Simulation summary

Compound	Case	Method	Remark	Sb–Si distance for the bond formed in the reaction, in the product [angstrom]	H–Si distance for the bond formed in the reaction, in the product [angstrom]
clean Si(001)-2×1 with rebonded SB steps	reaction SbH3(g) → SbH2* + H* (dissociative adsorption) at two neighbouring rebonded atoms at a step's foot (bare Si and bare Si), 4.73 nm² cell	r²SCAN+rVV10	a structure isn't fully relaxed; the steps were kept buckled, though a level form with spins is lower in some methods	2.59	1.49